Computed values

Crystal & Space group & Functional & Cell volume per atom [Å³ per atom] \\
\hline
LuYO2(O2) & Cm & r²SCAN+rVV10 & 12 \\